HSE06 run on a regular O atom (as a self-trapping site) near the interface of amorphous HfO2 on amorphous InGaZn4O7, 2.3 Å into the amorphous InGaZn4O7 from interface 2, at a site bonded to 1 Ga + 1 In + 1 Zn (remark: one site in one model; shallow levels aren't counted; a stable charge may be missing) finished: most stable charge state over the full E_F range of the a-InGaZn₄O₇ bandgap = 0.00 e
r2SCAN run on regular O atom (as a self-trapping site) near the interface of amorphous Al2O3 on amorphous InGaZn4O7, 1.8 Å into the amorphous Al2O3 from interface 1, at a site bonded to 2 Al (remark: one site in one model; shallow levels aren't counted) finished: most stable charge state over the full E_F range of the a-InGaZn₄O₇ bandgap = 0.00 e